GLLB-SC predicts that rhombohedral scandium sodium fluoride ScNaF₄ [R3̄m] (+1.6% [0001] uniaxial strain) (remark: doubtful) has an electron effective mass of 8.22 mₑ.
PBE predicts that monoclinic yttrium lutetium tantalum oxide YLuTa₂O₈ [C2] (ε_biax = -1.2% in the (001) plane) has an electron effective mass of 1.48 mₑ.
GFN1-xTB (tight binding) gives beta-silicon carbide (ε_biax = +1.5% in the (001) plane) an electron effective mass of 0.44 mₑ. When unstrained SiC (zincblende, F-43m) is measured, the electron mass is 0.31 m_e.
PBE gives rhombohedral As1 K4 P1 Zn1 [R3m] (+1.5% [112̄0] uniaxial strain) an electron effective mass of 0.26 mₑ.
r2SCAN predicts that GaYBN3 [P3m1] has an electron effective mass of 0.23 mₑ.
PBEsol predicts that orthorhombic yttrium aluminum nitride YAlN₂ [Pmmn] (remark: doubtful) has an electron effective mass of 0.34 mₑ.
rSCAN predicts that trigonal indium gallium aluminum nitride InGaAlN₃ [P3m1] has an electron effective mass of 0.17 mₑ.
LDA predicts that cubic antiperovskite Ca₃NBi (remark: doubtful: the gap is so narrow that the bands may be inverted) has an electron effective mass of 0.11 mₑ.
PBE gives InAlO3 [R32] an electron effective mass of 0.25 mₑ.
PBE predicts that rhombohedral yttrium scandium indium nitride Y₂ScInN₄ [R3̄m] (ε_biax = +3% in the (101̄0) plane) (remark: doubtful) has an electron effective mass of 0.46 mₑ.
r2SCAN gives KNaNiF4 [Fmm2] (at 5 GPa) an electron effective mass of 5.10 mₑ.
PBE predicts that Hf3Si3N8 [Pm] has an electron effective mass of 0.60 mₑ.
optB88-vdW predicts that tetragonal lithium copper indium telluride LiCuIn₂Te₄ [I4̄] (ε_biax = +1% in the (001) plane) has an electron effective mass of 0.09 mₑ.
r2SCAN predicts that a sheet of Bi3AsSe6 (+4.8% uniaxial strain along a shortest lattice vector, other dimensions held) has an electron effective mass of 0.14 mₑ.
PBEsol gives monoclinic Au1 O8 P1 Te2 [P2] (remark: doubtful) an electron effective mass of 1.23 mₑ.
r2SCAN predicts that rhombohedral yttrium scandium indium nitride YSc₅In₂N₈ [R3m] (+4.5% [112̄0] uniaxial strain) (remark: doubtful) has an electron effective mass of 0.59 mₑ.
PBE predicts that tetragonal potassium lanthanum zirconium oxide KLaZr₂O₆ [I4̄2m] (ε_biax = +0.8% in the (001) plane) has an electron effective mass of 1.71 mₑ.
r2SCAN gives rhombohedral Al3 As3 In2 P2 [R3m] an electron effective mass of 0.36 mₑ.
LDA predicts that a nanosheet of Pb4 S1 Se1 Te2 has an electron effective mass of 3.16 mₑ.
rev-vdW-DF2 predicts that alpha-mercurous molybdate [C2/c] (+2.4% strain along [001], no Poisson relaxation) has an electron effective mass of 0.55 mₑ.
PBE gives a nanosheet of C2 Nb1 Sb1 an electron effective mass of 0.26 mₑ.
LDA gives orthorhombic ordered WSe₁.₅Te₀.₅ [Pmn2₁] (remark: doubtful) an electron effective mass of 0.44 mₑ.
PBE+D3(BJ)+SOC predicts that rock-salt cesium iodide (+3% biaxial strain in (001), no Poisson relaxation) has an electron effective mass of 0.34 mₑ. Measurements on unstrained CsI (CsCl type, Pm-3m) find an electron mass of 0.96 m_e (polaron mass).
PW91 predicts that monoclinic tantalum niobium vanadium oxide TaNbV₂O₁₀ [Pm] (+2.25% [010]/[100] shear strain) (remark: doubtful) has an electron effective mass of 1.46 mₑ.
PBE+D3(BJ) gives trigonal Se1 Si1 Sr3 [P3m1] (at a pressure of 2 GPa) an electron effective mass of 0.30 mₑ.
r2SCAN+rVV10 gives orthorhombic potassium lanthanum titanium oxide KLaTi₂O₆ [Amm2] (+3.6% [001]/[100] shear strain) an electron effective mass of 1.03 mₑ.
PBE predicts that orthorhombic strontium barium zirconium oxide SrBaZr₂O₆ [Amm2] has an electron effective mass of 0.54 mₑ.
LDA gives La2ScAlO6 [C2/m] (+1.5% biaxial strain in the (100) plane) an electron effective mass of 0.86 mₑ.
PBE gives LaYLu2O6 [Pm] an electron effective mass of 0.56 mₑ.
PBEsol gives monoclinic ordered ZnS₀.₇₅Se₀.₂₅ [Pm] an electron effective mass of 0.15 mₑ.
PBEsol gives orthorhombic strontium scandium niobium oxide Sr₂ScNbO₆ [Amm2] an electron effective mass of 1.20 mₑ.
mBJ predicts that hexagonal ordered Ge₁.₅Si₁.₅N₄ [P6̄] has an electron effective mass of 0.39 mₑ.